Calculated properties

Crystal; Space group; Case; Method; Remark; Result; observed
WZ AlAs; -; -; PBE+D4; -; "calculated maximum gap around the Fermi energy 1.764 eV; calculated energy gap between occupied and unoccupied states 1.764 eV"; AlAs (F-43m): band gap 2.16 eV (298 K)
monoclinic Ge1 Ni1 Pt3 Si3; Pm, #6; neutral H_{i} center, 32-atom simulation cell, with respect to the elemental phases; r2SCAN; doubtful: it includes the strain energy of another functional's geometry; E_f 1.10 eV; -
GaAlAs2; Cm; neutral As vacancy (site 6 of 6), 36-atom cell, from the pure elements; PET-OMat-S+D3(BJ) (machine-learned potential); -; E_f 3.15 eV; -
rhombohedral As8 Pd1 Pt3; R-3, #148; -; PET-OMAD-S (machine-learned potential); -; "Hill shear modulus 71.63 GPa; Young's modulus (Voigt–Reuss–Hill average) 182.7 GPa; Γ-point frequency of the computational cell's topmost phonon branch 272.4 1/cm; ΔH_mix relative to PtAs2 (Pa-3) and PdAs2 (Pa-3) -0.933 meV per atom; νH 0.276; polycrystalline P-wave velocity 4.816 km s⁻¹"; -